crystal  space group  case  functional  remark  result
PbCdSn2Te4  C2/m  -  DFT-LDA  -  volume 29.9 Å³/atom
tetragonal Na2ScGaS4  I-4, no. 82  -  r²SCAN+D3(BJ)  -  volume 24.0 Å³/atom
trigonal Ge5Si2C  P3m1, no. 156  +1.5% uniaxial strain along [11-20], other dimensions held  r²SCAN  without LO-TO splitting  highest Γ-point phonon frequency 740 cm-1
MgAu2GeO4  I-4  on the lattice of MgAg2GeO4  MS2  -  DOS near EF (about ±0.2 eV) 0.404 states/eV per atom
orthorhombic V3Li  Cmmm, no. 65  -  r²SCAN  doubtful  electron-phonon coupling constant λ 1.068; conduction-electron mean free path at room temperature 2.199 nm
cubic Nb4Rh4Sn3Sb  P-43m, no. 215  -  GGA-PBEsol  -  compression modulus 173 GPa
PbSn4SeTe4  I4mm  -  SG4  -  volume 30.2 Å³/atom
monoclinic Ba2MgIn3  Cm, no. 8  +1.5% biaxial strain in the (001) plane  mBEEF  -  computed electronic band gap 0.00 eV